DFT results

Calculations on TlSbO3 [Fd-3m] with HSE06, on the structure from r²SCAN+rVV10, of the electrons alone, at long wavelengths yield a HSE06 refractive index of 2.332 and a birefringence at the HSE06 level of 0.000. Calculations on Nb3Be2 [P4/mbm] with anisotropic Eliashberg theory in PBEsol yield a superconducting transition temperature from anisotropic Eliashberg theory of 5.9 K. Experiment gives it a superconducting temperature of 2.3 K (tetragonal). Calculations on thallium vanadium sulfide [I-43m] with r²SCAN+rVV10 yield a mass per unit volume of 6.23 g/cm³, a signed distance to the hull of all other phases (positive above) of -82 meV/atom and a cohesion energy of 3.76 eV per atom. In experiments on Tl3VS4 (I-43m), the density is 6.22 g/cm³ (cubic, single crystal, 298 K). With DFT (r2SCAN), we obtain for NaPbAs [P63mc] a volume of 30.4 Å3/atom. With DFT-PBEsol, we obtain for Cs2Pd3Bi3 [P-6m2] a volume of 33.5 Å3/atom. With r²SCAN+rVV10, we obtain for NaPbOCl [P4/nmm] a highest hole effective mass in any crystal direction of 7.18 m_0, an energy separation between the highest and second-highest valence bands at the VBM k-point of 1.04 eV, a minimum energy separation to the next conduction band for states near the CBM of 0.28 eV, a smallest separation ΔE_min to the next band for near-edge hole states of 0.65 eV and an average in-plane electron effective mass of 0.42 m_0. With BSE on r²SCAN, we obtain for rock-salt lithium hydride a X-ray linear dichroism (XLD) at the lithium K edge of 0.000 Mb and a BSE core-exciton binding energy of the first Li K-edge peak of 0.3 eV. Calculations on CsAu2Cd2 [I4/mmm] with r²SCAN+rVV10 yield a formation energy from the elements of -0.20 eV per atom. Calculations on Co3Ge4 [I4122] with DFT (r2SCAN) yield a net magnetic moment μ of 0.14 μ_B/atom. With hybrid DFT (HSE06), we obtain for MgTe2O5 [Pbcn] a computed minimum direct band gap of 3.37 eV. Calculations on KCu6Se6 [Fmmm] (wavelength: 633, thickness: 10) with DFT (r2SCAN) yield an a* (redness/greenness) of 5, a b* color value (+ yellow, − blue) of -16, a chroma in the L*a*b* color space of 17, a fraction of incident solar radiation absorbed by a flat surface of 57 %, a luminous transmittance in daylight (10 nm film) of 84 % and a width of the energy window where the principal components of Re ε differ in sign of 1.43 eV. Calculations on CsP2 [Cmcm] with r²SCAN+rVV10 yield a ratio of the largest to the intermediate principal plasma frequency of 3.1. With DFT (r2SCAN), we obtain for Rh8Cu3AlSn4 [Pm-3m] a net magnetic moment μ of 0.00 μ_B/atom. Calculations on LaIr5Ge3 [Pnma] (element: Ge) with a learned potential, harmonic, on a structure that the potential relaxed and DFT didn't yield a lowest Γ-point optical phonon frequency from a machine-learned potential (negative if imaginary) of 25 cm⁻¹, a maximum phonon frequency at Γ from a machine-learned interatomic potential (no NAC) of 301 cm⁻¹, a phonon ω_min over cell-doubling q (ML potential, < 0 if imaginary) of 14 cm⁻¹, a largest imaginary phonon frequency from a machine-learning potential (given as negative, 0 if none) of 0 cm⁻¹, a maximum phonon frequency (machine-learning potential) of 305 cm⁻¹ and a mean phonon frequency ⟨ω⟩ (MLIP) of 152 cm⁻¹. With time-dependent r²SCAN, we obtain for Mo2Ru5BeB2 [P4/mbm] an energy of the dominant peak in the electron energy-loss spectrum from time-dependent DFT of 27.7 eV. Calculations on Rb2Na2BaP2 [R-3m] with hybrid DFT (HSE06) yield a computed energy gap of 1.41 eV. With DFT (r2SCAN), we obtain for paraelectric lithium niobate [R-3c] a formation energy from the elements of -2.76 eV per atom. In experiments on LiNbO3 (hexagonal, R3c), the formation enthalpy is -1365.2 kJ/mol (298 K). Calculations on Ni4CuInGe [P4/mmm] with DFT (r2SCAN) yield a mass per unit volume of 8.85 g/cm³, a signed distance to the hull of all other phases (positive above) of 104 meV/atom, a cohesion energy of 4.21 eV per atom and a Fermi-level density of states of 0.24 per eV per atom. Calculations on BaMgNH [R3m] with DFT (r2SCAN) yield a net magnetic moment μ of 0.00 μ_B/atom. Calculations on CaZnN [P4/nmm] with r²SCAN+rVV10 yield a formation energy from the elements of -0.63 eV per atom. Calculations on Li2TlBO3 [Pmmn] with hybrid DFT (HSE06) yield a computed minimum direct band gap of 3.74 eV. With harmonic phonons (r²SCAN+U, with PBEsol+U's Born charges), we obtain for Li5Mn2O2F5 [I4/mmm] a lowest optical phonon frequency at Γ from r2SCAN+U (negative if imaginary) of 85 cm⁻¹, an ω_max(Γ) (r2SCAN+U, no LO-TO splitting) of 650 cm⁻¹, a lowest vibrational frequency among modes that double the unit cell (r2SCAN with Hubbard U, negative for an unstable mode) of 41 cm⁻¹, a largest imaginary phonon frequency (r2SCAN+U, reported as negative, 0 if none) of 0 cm⁻¹, a highest r2SCAN+U phonon frequency of 700 cm⁻¹ and a mean phonon wavenumber at the r²SCAN+U level of 289 cm⁻¹. With DFT-PBEsol, we obtain for La3GaCl3 [Pm-3m] a ρ(300 K) of 28.3 μΩ-cm. Calculations on Ba2AgO2Cl2 [I4/mmm] with DFT (r2SCAN) yield a formation energy from the elements of -2.24 eV per atom.